ordered Mg0.25Zn0.75O (space group Pm) by MACE-MPA-0 (machine-learned potential) -> volume 12.3 Å^3/atom
RbAu3S2 (space group C2/m) by MACE-MPA-0 (machine-learned potential) -> bulk elastic modulus 14 GPa
ScInN2 (space group C2/m), +0.5% biaxial strain in the (001) plane by LDA -> volume 11.8 Å^3/atom
Mg4Zn3O7 (space group R-3m), R-3m ordering, 14% unlike pairs by PBE -> energy relative to the ordered R3m structure 1.522 meV/atom
V4W4SnSi3 (space group P-43m) by PET-OMat-S (machine-learned potential) (remark: without LO-TO splitting) -> highest optical phonon frequency at Γ 263 cm-1
RuNiAl2 (space group P4/mmm), -3% (001) biaxial strain by PBEsol -> volume 12.1 Å^3/atom
Bi2Sc2SeS3Te2, 2D sheet by PBE -> average nearest-neighbour interatomic distance 2.697 angstrom, vertical distance between the top and bottom atoms 6.719 angstrom, unit-cell parameter a 4.073 angstrom, lattice constant b 7.151 angstrom, ⟨dNN⟩ (Sc site, 3-fold coordination) 2.572 angstrom
Fe (elemental iron) (space group Im-3m) by LDA -> unit-cell parameter a 2.751 angstrom, ρ_calc 8.905 g/cm³, average nearest-neighbour interatomic distance 2.383 angstrom, smallest first-neighbour distance of iron 2.383 angstrom, first-shell Fe bond distance (max.) 2.383 angstrom; vs measured: a = 2.87 Å (298 K), density = 7.87 g/cm³ (α)